Calculated properties

4-layer WS2 with AbA BcB CbC AcA stacking, bottom-up stacking notation, uppercase anions
functional: rev-vdW-DF2
remark: not checked against measurements; this method probably binds layers somewhat too strongly
interlayer binding energy Eb per interface: 22.62 meV Å⁻²

alpha-quartz SiO2, Al_Si-S_O associate, charge +2, spin 1/2, about C1 symmetry, nucleus: S with 1 O at 1.58 Å and 1 Si at 2.35 Å, part of the defect and with the most spin
functional: PBEsol on HSE06 geometries
remark: the sign means little, as η is near 1
³³S NQCC: -37.0 MHz